An In atom (bonded to 6 O; 3.43 Å from the defect) at interstitial H (charge -1; as H on metal; nearest metals Ga at 1.8 Å, In at 2.0 Å, Zn at 2.3 Å, Ga at 2.9 Å and In at 3.2 Å) in glassy InGaZnO₄ was studied in r²SCAN (remark: not checked against measurements; a learned potential made the glass; usually not the lowest form at this charge; includes a lasting rearrangement of the glass; without the cell's charged background, about 0.2 eV higher per unit of positive charge; with the core hole its sign may differ), where its initial-state chemical shift of the In 1s binding energy from its mean in the defect-free film equals -0.06 eV and its initial-state In 1s core-level shift (CLS) from the same atom's binding energy in the pristine structure equals -0.09 eV. An In atom (bonded to 6 O; to 4 O without the defect; 3.91 Å from the defect) at interstitial H (charge -1; as a hydroxyl; nearest metals In at 2.5 Å, In at 2.6 Å, In at 2.7 Å, Zn at 2.8 Å and In at 2.8 Å) in amorphous In-Ga-Zn oxide (In:Ga:Zn = 3:1:1) was studied in r²SCAN (remark: not checked against measurements; a learned potential made the glass; metals trap two of the electrons, and in HSE06 such forms are almost never as stable as charge +1; includes a lasting rearrangement of the glass; without the cell's charged background, about 0.2 eV higher per unit of positive charge; with the core hole its sign may differ), where its initial-state chemical shift of the In 1s binding energy from its mean in the defect-free film equals 0.76 eV and its initial-state In 1s core-level shift (CLS) from the same atom's binding energy in the pristine structure equals 0.32 eV.